Calculated properties

Calculations on the reaction Hf(tfac)4* → Hf vacancy + Hf(tfac)4(g) (tfac = trifluoroacetylacetonate) at a top Hf atom (originally bonded to 6 F; already out on the surface, 6.3 Å from its lattice site) on F-covered monoclinic HfO2(-111), 18.3 F atoms/nm² (reconstructed surface, 1.31 nm² cell) with r²SCAN+rVV10 (remark: not checked against measurements; crowded by its periodic images; includes a rearrangement of the surface; the surface has many rebuilt forms, and lower ones may exist; the surface is metastable, as it has a lower form) yield an E_des(etch product) of 3.45 eV. With rev-vdW-DF2, we obtain for the surface step H2* + Cl* → HCl* + H* on the mixed Ni/Si-terminated NiSi(111) surface carrying 6.9 preadsorbed Cl per nm² (supercell area of 1.16 nm²) a d_TS(H–H) of the breaking bond of 1.01 Å, a H···Cl distance in the TS geometry (bond making) of 1.55 Å, a magnitude of the TS imaginary frequency with the slab atoms held fixed of 459 1/cm, a transition-state net Bader charge of the adsorbate of -0.53 e and a zero-point vibrational energy correction to the forward reaction barrier of 0.01 eV. With r²SCAN on r²SCAN+rVV10 geometries, we obtain for the adsorbed product of the step O-SiHMe2* + O3 → O-SiMe2(OOOH)* (earlier: SiH2Me2 binds at O-H and loses H as H2) on OH-terminated α-cristobalite SiO2(101) bearing 4.9 single Si–OH groups per square nanometer (adsorbed at an areal density of 0.61/nm²) (remark: the product may have lower forms) a vacuum-level shift upon adsorption (vs. the adsorbate-free surface) of 0.07 eV. With PBEsol ΔSCF on r²SCAN+rVV10 geometries, we obtain for an Al atom (bonded to 3 Cl, and to 2 F of the surface) of intact adsorbed AlCl3 on AlN(0001) slab with three F adatoms per four first-layer Al atoms (adsorbed at an areal density of 1.00/nm²) (remark: its lab check passed, but had no case like this; the slab has an unscreened polarization field; partly dissociated, with a bond stretched by over 18%; the slab's own field lowers the top's lines by roughly 0.55 eV against the substrate's; at best metastable, as a reacted form is lower; a bond of the surface opens) an Al 2p3/2 binding energy shift relative to the substrate peak of 2.26 eV. Calculations on the cleavage of CH3CH2I* into C2H5* and I* on the (0001) face of ruthenium predosed with 1.9 chd per square nanometre (1.59 nm² cell, chd: 1,3-cyclohexadiene) with harmonic transition-state theory on r²SCAN+rVV10//rev-vdW-DF2 (remark: the same calculation in rev-vdW-DF2 missed its lab check on clean surfaces' barriers; further bonds break past the saddle) yield a log10(k_f/s⁻¹) at 200 °C of 11.8, a log10(k_f/s⁻¹) at 300 °C of 12.0, a log10(k_f/s⁻¹) at 400 °C of 12.1 and a log10 of the reverse rate constant in s⁻¹ at 300 °C, per site at unit coverages of -2.6. With a collision-limit estimate on PBE0-D3(BJ), we obtain for the gas-phase reaction Pt(C5Me5)2 → Pt(C5Me5) + C5Me5 (remark: not checked against measurements) a maximum possible log10 k∞ at 200 °C, k∞ in s⁻¹ of -14.2, a maximum possible log10 k∞ at 300 °C, k∞ in s⁻¹ of -8.1 and a maximum possible log10 k∞ at 400 °C, k∞ in s⁻¹ of -3.8. With DFT-r2SCAN, we obtain for an O atom (bonded to 2 In and 2 Zn; 3.88 Å from the defect) at an O vacancy holding one H (charge -1; as H on metal; the missing O was bonded to 1 In and 3 Zn; nearest metals In at 1.7 Å, Zn at 1.9 Å, Zn at 2.0 Å, Zn at 2.2 Å and Zn at 3.1 Å) in indium zinc oxide (amorphous, 1 In per 3 Zn) (remark: such values missed their lab check; a learned potential made the glass; it may ionize in a larger cell; metals trap two of the electrons, and in HSE06 such forms are almost never as stable as charge +1) a C_Q (e²qQ/h) of ¹⁷O of -2.02 MHz and an electric field gradient asymmetry parameter of 0.79. Calculations on an O vacancy with added N near the interface of amorphous HfO2 on amorphous SiO2 (2.7 Å into the amorphous HfO2 from interface 1) with DFT-r2SCAN (remark: one site in one model; a metastable level in HSE06; the same calculation in HSE06 missed its lab check) yield an E(+1/0) − E_V, with E_V of amorphous HfO2 of 1.31 eV and an E(0/-1) − E_V, with E_V of amorphous HfO2 of 1.51 eV. With ωB97M-V//ωB97X-D3(BJ), we obtain for the gas-phase protolysis Al(CH3)3 + PH3 → Al(CH3)2(PH2) + CH4 a heat of reaction ΔH at 298 K of -46.7 kJ mol⁻¹, a Gibbs free energy of the products relative to the reactants at 100 °C and 1 bar of -47.1 kJ mol⁻¹, a Gibbs free energy of the products relative to the reactants at 200 °C and 1 bar of -47.5 kJ mol⁻¹, a Gibbs free energy of the products relative to the reactants at 300 °C and 1 bar of -47.8 kJ mol⁻¹ and a Gibbs free energy of the products relative to the reactants at 400 °C and 1 bar of -48.2 kJ mol⁻¹. Calculations on an extra Cl atom in amorphous Ir45Ta55 (mean over cells) with r²SCAN on a learned potential's geometries (remark: a learned potential made the glass; too high, as those sites weren't relaxed in DFT) yield a median of the other sites' energies referenced to the most stable site of 2.64 eV. Calculations on a surface Hf atom (bonded to 4 O, and to Cl of the adsorbate; 0.8 Å below the adsorbate-free surface's top heavy atom) beside intact adsorbed AlMe2Cl on bare monoclinic HfO2(001) (coverage 0.95 per nm²) with r²SCAN ΔSCF on r²SCAN+rVV10 geometries (remark: its lab check passed, but had no case like this; the surface is metastable, as it has a lower form; a bond of the surface opens; less sure for a transition metal in a compound) yield a Hf 4f7/2 binding energy shift relative to the substrate peak of 0.02 eV, an initial-state contribution to the Hf 4f7/2 core-level shift relative to the substrate peak of -0.16 eV and a final-state (screening) contribution to the Hf 4f7/2 binding energy shift from the substrate line of 0.18 eV. Calculations on Cr incorporated on the Ti sublattice in antiferrodistortive strontium titanium trioxide (charge -1, spin 3/2, about C1 symmetry, nucleus: O with 1 Ti at 1.90 Å, 1 Cr at 1.97 Å and 3 Sr at 2.65 to 2.75 Å, 1.97 Å from the atom with the most spin, mean of 3 alike) with DD-PBE0 on HSE06 geometries (remark: some of the distortion may be the host's own; its structure isn't quite that of the measured centre) yield an isotropic part of the ¹⁷O hyperfine tensor of 2.77 MHz, a ¹⁷O anisotropic hfi parameter (A∥ − a)/2 of 1.07 MHz, a ¹⁷O nuclear quadrupole coupling e²Qq/h of -2.08 MHz and a local spin population from Voronoi analysis of 0.025 electrons.